Relaxed structures from a DFT study of the gas-phase protolysis Si(OCH3)4 + CH3SH → Si(OCH3)3(SCH3) + CH3OH

They can include metastable forms and fragments. Learned potentials proposed many of the starting structures.

A free molecule (4 C, 12 H, 3 O, 1 S and 1 Si atoms, singlet), relaxed in ωB97X-D3(BJ):
21
pbc="F F F"
C 2.329 -0.198 1.106
H 1.965 -0.277 2.145
H 3.289 0.34 1.109
H 2.486 -1.213 0.709
O 1.416 0.531 0.296
Si -0.127 0.052 0.081
O -0.089 -1.546 -0.239
C -1.274 -2.306 -0.426
H -0.987 -3.32 -0.742
H -1.913 -1.857 -1.205
H -1.851 -2.371 0.511
O -1.066 0.265 1.399
C -1.297 1.539 1.983
H -0.347 2.05 2.215
H -1.859 1.392 2.918
H -1.887 2.183 1.311
S -0.948 1.196 -1.485
C 0.35 0.92 -2.725
H 0.468 -0.151 -2.935
H 1.305 1.337 -2.38
H 0.038 1.433 -3.644
